Compound	Symmetry	Theory	Remark	Formation energy from the elements [eV atom⁻¹]
ZrNiAs (zirconium nickel arsenide)	Pnma, No. 62	PBE	-	-0.90
Hf$_{2}$Zr$_{2}$SnS$_{10}$ (hafnium zirconium tin sulfide)	P$\bar{3}$m1, No. 164	r²SCAN+rVV10	doubtful: it includes the strain energy of another functional's geometry	-1.61
Ca$_{2}$SrSnF$_{8}$ (calcium strontium tin fluoride)	P4mm, No. 99	SevenNet-0+D3(BJ) (machine-learned potential)	-	-3.31
Sr$_{2}$TiTaO$_{6}$ (strontium titanium tantalum oxide)	P4/mmm, No. 123	PBEsol	-	-3.18
W-Ir-Al compound WIrAl$_{3}$	I4mm, No. 107	PET-OMat-S (machine-learned potential)	-	-0.33
Ta-Ir-Co compound Ta$_{2}$IrCo$_{5}$	Amm2, No. 38	r²SCAN	doubtful: it includes the strain energy of another functional's geometry	-0.16
RuNbN (ruthenium niobium nitride)	P3m1, No. 156	PBEsol	-	-0.25
Cs2TiWBr6	P-3m1	PBEsol	-	-1.16